Calculated properties

r2SCAN predicts that KLiBeF4 (P63) has a one-dimensional r.m.s. amplitude of vibration of potassium atoms at 298 K of 0.144 Å, a one-dimensional r.m.s. amplitude of vibration of lithium atoms at 298 K of 0.131 Å, a one-dimensional r.m.s. amplitude of vibration of beryllium atoms at 298 K of 0.116 Å and a one-dimensional r.m.s. amplitude of vibration of fluorine atoms at 298 K of 0.177 Å.

r2SCAN+rVV10 predicts that K4BeP2 (R-3m) has a one-dimensional r.m.s. amplitude of vibration of potassium atoms at 298 K of 0.175 Å, a one-dimensional r.m.s. amplitude of vibration of beryllium atoms at 298 K of 0.134 Å and a one-dimensional r.m.s. amplitude of vibration of phosphorus atoms at 298 K of 0.148 Å.

r2SCAN+rVV10 gives CaBi2S4 (Pnma) a one-dimensional r.m.s. amplitude of vibration of calcium atoms at 298 K of 0.115 Å, a one-dimensional r.m.s. amplitude of vibration of bismuth atoms at 298 K of 0.113 Å and a one-dimensional r.m.s. amplitude of vibration of sulfur atoms at 298 K of 0.110 Å.

r2SCAN gives V5Te4 (C2/m) a one-dimensional r.m.s. amplitude of vibration of vanadium atoms at 298 K of 0.080 Å and a one-dimensional r.m.s. amplitude of vibration of tellurium atoms at 298 K of 0.081 Å.

r2SCAN+rVV10 gives SrGa2Te2Se2 (Cccm) a one-dimensional r.m.s. amplitude of vibration of strontium atoms at 298 K of 0.130 Å, a one-dimensional r.m.s. amplitude of vibration of gallium atoms at 298 K of 0.112 Å, a one-dimensional r.m.s. amplitude of vibration of tellurium atoms at 298 K of 0.113 Å and a one-dimensional r.m.s. amplitude of vibration of selenium atoms at 298 K of 0.113 Å.

r2SCAN+U predicts that MgInCrO4 (P4122) has a one-dimensional r.m.s. amplitude of vibration of magnesium atoms at 298 K of 0.071 Å, a one-dimensional r.m.s. amplitude of vibration of indium atoms at 298 K of 0.065 Å, a one-dimensional r.m.s. amplitude of vibration of chromium atoms at 298 K of 0.058 Å and a one-dimensional r.m.s. amplitude of vibration of oxygen atoms at 298 K of 0.070 Å.

r2SCAN predicts that Sr2TbCu2GaO7 (Ima2) has a one-dimensional r.m.s. amplitude of vibration of strontium atoms at 298 K of 0.087 Å, a one-dimensional r.m.s. amplitude of vibration of terbium atoms at 298 K of 0.068 Å, a one-dimensional r.m.s. amplitude of vibration of copper atoms at 298 K of 0.072 Å, a one-dimensional r.m.s. amplitude of vibration of gallium atoms at 298 K of 0.074 Å and a one-dimensional r.m.s. amplitude of vibration of oxygen atoms at 298 K of 0.089 Å.

r2SCAN+rVV10 gives CsLa2CuTeS3 (Cmcm) a one-dimensional r.m.s. amplitude of vibration of cesium atoms at 298 K of 0.133 Å, a one-dimensional r.m.s. amplitude of vibration of lanthanum atoms at 298 K of 0.090 Å, a one-dimensional r.m.s. amplitude of vibration of copper atoms at 298 K of 0.154 Å, a one-dimensional r.m.s. amplitude of vibration of tellurium atoms at 298 K of 0.111 Å and a one-dimensional r.m.s. amplitude of vibration of sulfur atoms at 298 K of 0.099 Å.

r2SCAN+rVV10 gives BaGe2As2 (P42mc) a one-dimensional r.m.s. amplitude of vibration of barium atoms at 298 K of 0.118 Å, a one-dimensional r.m.s. amplitude of vibration of germanium atoms at 298 K of 0.092 Å and a one-dimensional r.m.s. amplitude of vibration of arsenic atoms at 298 K of 0.098 Å.

r2SCAN predicts that Cu3Au-type VIr3 has a one-dimensional r.m.s. amplitude of vibration of vanadium atoms at 298 K of 0.061 Å and a one-dimensional r.m.s. amplitude of vibration of iridium atoms at 298 K of 0.049 Å.

r2SCAN gives wurtz-stannite Ag2CdGeS4 a one-dimensional r.m.s. amplitude of vibration of silver atoms at 298 K of 0.184 Å, a one-dimensional r.m.s. amplitude of vibration of cadmium atoms at 298 K of 0.146 Å, a one-dimensional r.m.s. amplitude of vibration of germanium atoms at 298 K of 0.107 Å and a one-dimensional r.m.s. amplitude of vibration of sulfur atoms at 298 K of 0.129 Å.

r2SCAN+rVV10 predicts that NiPS3 (nickel phosphorus trisulfide) (R-3) has a one-dimensional r.m.s. amplitude of vibration of nickel atoms at 298 K of 0.099 Å, a one-dimensional r.m.s. amplitude of vibration of phosphorus atoms at 298 K of 0.086 Å and a one-dimensional r.m.s. amplitude of vibration of sulfur atoms at 298 K of 0.095 Å.

r2SCAN predicts that wurtzite-stannite CZTS has a one-dimensional r.m.s. amplitude of vibration of copper atoms at 298 K of 0.123 Å, a one-dimensional r.m.s. amplitude of vibration of zinc atoms at 298 K of 0.107 Å, a one-dimensional r.m.s. amplitude of vibration of tin atoms at 298 K of 0.091 Å and a one-dimensional r.m.s. amplitude of vibration of sulfur atoms at 298 K of 0.095 Å.

r2SCAN+rVV10 predicts that Ba5SeS4 (Immm) has a one-dimensional r.m.s. amplitude of vibration of barium atoms at 298 K of 0.099 Å, a one-dimensional r.m.s. amplitude of vibration of selenium atoms at 298 K of 0.102 Å and a one-dimensional r.m.s. amplitude of vibration of sulfur atoms at 298 K of 0.105 Å.

r2SCAN+U gives Ni2FeAsO6 (R3) a one-dimensional r.m.s. amplitude of vibration of nickel atoms at 298 K of 0.061 Å, a one-dimensional r.m.s. amplitude of vibration of iron atoms at 298 K of 0.063 Å, a one-dimensional r.m.s. amplitude of vibration of arsenic atoms at 298 K of 0.052 Å and a one-dimensional r.m.s. amplitude of vibration of oxygen atoms at 298 K of 0.067 Å.

r2SCAN predicts that AuCrSe4 (P2/m) has a one-dimensional r.m.s. amplitude of vibration of gold atoms at 298 K of 0.094 Å, a one-dimensional r.m.s. amplitude of vibration of chromium atoms at 298 K of 0.085 Å and a one-dimensional r.m.s. amplitude of vibration of selenium atoms at 298 K of 0.094 Å.

r2SCAN predicts that K3TaF8 (P63mc) has a one-dimensional r.m.s. amplitude of vibration of potassium atoms at 298 K of 0.139 Å, a one-dimensional r.m.s. amplitude of vibration of tantalum atoms at 298 K of 0.108 Å and a one-dimensional r.m.s. amplitude of vibration of fluorine atoms at 298 K of 0.158 Å.

r2SCAN gives MgAlON (Pca21) a one-dimensional r.m.s. amplitude of vibration of magnesium atoms at 298 K of 0.071 Å, a one-dimensional r.m.s. amplitude of vibration of aluminum atoms at 298 K of 0.059 Å, a one-dimensional r.m.s. amplitude of vibration of oxygen atoms at 298 K of 0.070 Å and a one-dimensional r.m.s. amplitude of vibration of nitrogen atoms at 298 K of 0.064 Å.

r2SCAN gives Ba2ZnS2F2 (P-4m2) a one-dimensional r.m.s. amplitude of vibration of barium atoms at 298 K of 0.093 Å, a one-dimensional r.m.s. amplitude of vibration of zinc atoms at 298 K of 0.103 Å, a one-dimensional r.m.s. amplitude of vibration of sulfur atoms at 298 K of 0.098 Å and a one-dimensional r.m.s. amplitude of vibration of fluorine atoms at 298 K of 0.108 Å.

r2SCAN+rVV10 predicts that HgCd3Te4 (I-42m) has a one-dimensional r.m.s. amplitude of vibration of mercury atoms at 298 K of 0.188 Å, a one-dimensional r.m.s. amplitude of vibration of cadmium atoms at 298 K of 0.162 Å and a one-dimensional r.m.s. amplitude of vibration of tellurium atoms at 298 K of 0.139 Å.

r2SCAN+rVV10 gives BaSr3Sb2O (I4mm) a one-dimensional r.m.s. amplitude of vibration of barium atoms at 298 K of 0.110 Å, a one-dimensional r.m.s. amplitude of vibration of strontium atoms at 298 K of 0.103 Å, a one-dimensional r.m.s. amplitude of vibration of antimony atoms at 298 K of 0.098 Å and a one-dimensional r.m.s. amplitude of vibration of oxygen atoms at 298 K of 0.106 Å.

r2SCAN gives FeCoAs (P-62m) a one-dimensional r.m.s. amplitude of vibration of iron atoms at 298 K of 0.088 Å, a one-dimensional r.m.s. amplitude of vibration of cobalt atoms at 298 K of 0.073 Å and a one-dimensional r.m.s. amplitude of vibration of arsenic atoms at 298 K of 0.072 Å.

r2SCAN predicts that MgZrTeO6 (P-31c) has a one-dimensional r.m.s. amplitude of vibration of magnesium atoms at 298 K of 0.092 Å, a one-dimensional r.m.s. amplitude of vibration of zirconium atoms at 298 K of 0.086 Å, a one-dimensional r.m.s. amplitude of vibration of tellurium atoms at 298 K of 0.061 Å and a one-dimensional r.m.s. amplitude of vibration of oxygen atoms at 298 K of 0.080 Å.

r2SCAN predicts that NaNbO2 (P63/mmc) has a one-dimensional r.m.s. amplitude of vibration of sodium atoms at 298 K of 0.082 Å, a one-dimensional r.m.s. amplitude of vibration of niobium atoms at 298 K of 0.046 Å and a one-dimensional r.m.s. amplitude of vibration of oxygen atoms at 298 K of 0.063 Å.

r2SCAN gives Co5PtS8 (F-43m) a one-dimensional r.m.s. amplitude of vibration of cobalt atoms at 298 K of 0.073 Å, a one-dimensional r.m.s. amplitude of vibration of platinum atoms at 298 K of 0.077 Å and a one-dimensional r.m.s. amplitude of vibration of sulfur atoms at 298 K of 0.076 Å.

r2SCAN predicts that La6Mg22Al (Fm-3m) has a one-dimensional r.m.s. amplitude of vibration of lanthanum atoms at 298 K of 0.133 Å, a one-dimensional r.m.s. amplitude of vibration of magnesium atoms at 298 K of 0.119 Å and a one-dimensional r.m.s. amplitude of vibration of aluminum atoms at 298 K of 0.143 Å.

r2SCAN predicts that Mg4P6ON12 (I-43m) has a one-dimensional r.m.s. amplitude of vibration of magnesium atoms at 298 K of 0.073 Å, a one-dimensional r.m.s. amplitude of vibration of phosphorus atoms at 298 K of 0.053 Å, a one-dimensional r.m.s. amplitude of vibration of oxygen atoms at 298 K of 0.073 Å and a one-dimensional r.m.s. amplitude of vibration of nitrogen atoms at 298 K of 0.067 Å.

r2SCAN gives SrPdTeO6 (P312) a one-dimensional r.m.s. amplitude of vibration of strontium atoms at 298 K of 0.085 Å, a one-dimensional r.m.s. amplitude of vibration of palladium atoms at 298 K of 0.064 Å, a one-dimensional r.m.s. amplitude of vibration of tellurium atoms at 298 K of 0.065 Å and a one-dimensional r.m.s. amplitude of vibration of oxygen atoms at 298 K of 0.088 Å.

r2SCAN+rVV10 gives Tl6SeI4 (thallium selenoiodide) (P4/mnc) a one-dimensional r.m.s. amplitude of vibration of thallium atoms at 298 K of 0.180 Å, a one-dimensional r.m.s. amplitude of vibration of selenium atoms at 298 K of 0.138 Å and a one-dimensional r.m.s. amplitude of vibration of iodine atoms at 298 K of 0.176 Å.

r2SCAN predicts that Sc2Se2S (Immm) has a one-dimensional r.m.s. amplitude of vibration of scandium atoms at 298 K of 0.090 Å, a one-dimensional r.m.s. amplitude of vibration of selenium atoms at 298 K of 0.086 Å and a one-dimensional r.m.s. amplitude of vibration of sulfur atoms at 298 K of 0.101 Å.

r2SCAN gives MnB4 (manganese tetraboride) (Pnnm) a one-dimensional r.m.s. amplitude of vibration of manganese atoms at 298 K of 0.043 Å and a one-dimensional r.m.s. amplitude of vibration of boron atoms at 298 K of 0.059 Å.

r2SCAN gives Cd3BeO4 (Pmn21) a one-dimensional r.m.s. amplitude of vibration of cadmium atoms at 298 K of 0.105 Å, a one-dimensional r.m.s. amplitude of vibration of beryllium atoms at 298 K of 0.089 Å and a one-dimensional r.m.s. amplitude of vibration of oxygen atoms at 298 K of 0.099 Å.